Li2CrBr4 in C2/m
functional: r²SCAN
formation energy from the elements: -1.5 eV per atom

ordered Ge0.5Si0.5C in R3m
functional: vdW-DF
remark: doubtful: it includes the strain energy of another functional's geometry
formation energy from the elements: 0.7 eV per atom

C13H6F4O4S in P212121
functional: SevenNet-0+D3(BJ) (machine-learned potential)
formation energy from the elements: -0.5 eV per atom

manganese telluride in P42/mnm
functional: r²SCAN
remark: not the ground state
formation energy from the elements: -0.5 eV per atom
experiment: MnTe (P63/mmc): formation enthalpy -0.568 eV/atom (298 K, vaporisation measurements)

SnMo2S3Se3 in P3m1
functional: HSE
remark: doubtful: it includes the strain energy of another functional's geometry
formation energy from the elements: -0.4 eV per atom

SiPdGe in Pnma
functional: PET-OMat-S (machine-learned potential)
formation energy from the elements: -0.2 eV per atom

RhIrFe2Hf4 in P4/mmm
functional: GGA-PBEsol
formation energy from the elements: -0.6 eV per atom

Sn5SiGe6 in P3m1
functional: PET-OMAD-S (machine-learned potential)
formation energy from the elements: 0.1 eV per atom

NiCr2Ge in P4/mmm
functional: GGA-PBEsol
formation energy from the elements: 0.0 eV per atom

CdGeBr4 in C2/m
functional: DFT-LDA
remark: doubtful: it includes the strain energy of another functional's geometry
formation energy from the elements: -1.0 eV per atom

Au2AgCu2In in P3m1
functional: DFT-LDA
remark: doubtful: it includes the strain energy of another functional's geometry
formation energy from the elements: 0.0 eV per atom

Rb2TeCl4Br2 in I4/mmm
functional: OFR2
formation energy from the elements: -1.4 eV per atom

Ga3Au5 in P4/mmm
functional: r²SCAN
formation energy from the elements: -0.1 eV per atom

Cu2Se3 in Cmcm
functional: r²SCAN
remark: doubtful: it includes the strain energy of another functional's geometry
formation energy from the elements: 0.0 eV per atom

Al6Cu3Ru in P3m1
functional: mBEEF
formation energy from the elements: -0.4 eV per atom

In2CO in R-3m
functional: MACE-MPA-0 (machine-learned potential)
formation energy from the elements: 0.0 eV per atom

dizirconium silicide in I4/mcm
functional: OFR2
formation energy from the elements: -0.8 eV per atom
experiment: formation enthalpy -208.36 kJ/mol (298 K)

NiCo3Ca2Si4 in C222
functional: HSE
remark: doubtful: it includes the strain energy of another functional's geometry
formation energy from the elements: -0.4 eV per atom

Ni2Cu4SnSb7 in Pm
functional: mBEEF
remark: doubtful: it includes the strain energy of another functional's geometry
formation energy from the elements: -0.1 eV per atom

CSi4 in I41/amd
functional: r²SCAN
formation energy from the elements: 0.2 eV per atom

Os2SrO6 in P63/mcm
functional: GGA-PBEsol
remark: doubtful: two programs disagree under PBEsol
formation energy from the elements: -1.5 eV per atom

Pt2CuAl in Pmmm
functional: TM
formation energy from the elements: -0.7 eV per atom

Ga3B3P2Sb4 in Cm
functional: HSE
remark: doubtful: it includes the strain energy of another functional's geometry
formation energy from the elements: 0.0 eV per atom

C14H8S2 in P21/c
functional: rVV10
formation energy from the elements: -0.1 eV per atom